An In atom (bonded to 5 O; 3.16 Å from the defect) at an O vacancy (charge +2; the missing O was bonded to 3 In; nearest metals In at 2.1 Å, In at 2.2 Å, In at 2.2 Å, Zn at 3.0 Å and In at 3.2 Å) in amorphous-phase InGaZnO4 was studied in r²SCAN (remark: not checked against measurements; a learned potential made the glass; without the cell's charged background, about 0.2 eV higher per unit of positive charge; with the core hole its sign may differ), where its initial-state indium 1s core-electron binding energy minus its mean value in the film without defects equals -0.21 eV and its initial-state In 1s core-level binding energy shift relative to the same atom in the defect-free structure equals -0.04 eV.